Crystal & Space group & Case & Theory & Average N–Mo bond length over 3 bonds to the defect N [angstrom] \\
\hline
2H-MoS$_2$ & P6$_3$/mmc, #194 & N–vacancy defect pair (NS–VS), 2H, lattice fixed at experiment, q = 0, Cs (nearly C3v) & RPBE & 1.942 \\